Crystal & System & Functional & Remark & Bond dissociation energy at 0 K [eV] \\
\hline
dissociation of gaseous W(NH$_2$)$_3$ into W(NH$_2$)$_2$ and NH$_2$ & - & PBE0-D3(BJ)//ωB97X-D3(BJ) & not checked against measurements; a ground state's spin is unsure & 4.08 \\
reaction NbS(g) → Nb(g) + S(g) & - & B2GP-PLYP-D3(BJ)//ωB97X-D3(BJ) & not checked against measurements & 5.57 \\
the gas-phase dissociation TeMe(SiH3) → TeMe + SiH3 & - & PBE0-D3(BJ)//ωB97X-D3(BJ) & not checked against measurements & 2.58 \\
gas-phase dissociation WO2(NMe2)2 → WO(NMe2)2 + O & - & ωB97M-V//ωB97X-D3(BJ) & not checked against measurements & 7.03 \\
gas-phase dissociation MoCp(NO) → Mo(NO) + Cp & - & PBE0-D3(BJ)//ωB97X-D3(BJ) & not checked against measurements; a ground state's spin is unsure & 3.51 \\
dissociation of gaseous Mg(OAc)$_2$ into Mg(OAc) and OAc & - & ωB97M-V//ωB97X-D3(BJ) & not checked against measurements & 5.68 \\
vapor-phase elimination of atomic F from HOF to give OH & - & r2SCAN-D4//ωB97X-D3(BJ) & not checked against measurements & 2.00 \\
gas-phase dissociation TiCpH2 → TiCpH + H & - & r2SCAN-D4//ωB97X-D3(BJ) & not checked against measurements & 2.45 \\
gas-phase dissociation HMe-amd → CH3NHCNCH3 + CH3 & parent molecule: N,N'-dimethylacetamidine & ωB97M-V//ωB97X-D3(BJ) & not checked against measurements & 3.82 \\
the gas-phase dissociation BHI → BH + I & - & B2GP-PLYP-D3(BJ)//ωB97X-D3(BJ) & not checked against measurements & 2.89 \\
dissociation of gaseous HfCl(OH)$_2$ into HfCl(OH) and OH & - & B2GP-PLYP-D3(BJ)//ωB97X-D3(BJ) & not checked against measurements; the spin-orbit correction may lower a closed shell slightly too much & 5.56 \\
vapor-phase elimination of atomic Br from NbOBr to give NbO & - & r2SCAN-D4//ωB97X-D3(BJ) & not checked against measurements & 3.92 \\
dissociation of gaseous ZrCl$_2$(OH)$_2$ into ZrCl$_2$(OH) and OH & - & B2GP-PLYP-D3(BJ)//ωB97X-D3(BJ) & not checked against measurements & 5.42 \\
gas-phase dissociation Si(NEtMe)(OMe)3 → Si(NEtMe)(OMe)2 + OCH3 & - & PBE0-D3(BJ)//ωB97X-D3(BJ) & not checked against measurements & 4.95 \\
vapor-phase elimination of atomic O from MoO$_2$F to give MoOF & - & B2GP-PLYP-D3(BJ)//ωB97X-D3(BJ) & not checked against measurements & 6.47 \\
dissociation of gaseous BH(NH$_2$) into BH and NH$_2$ & - & r2SCAN-D4//ωB97X-D3(BJ) & not checked against measurements & 5.41 \\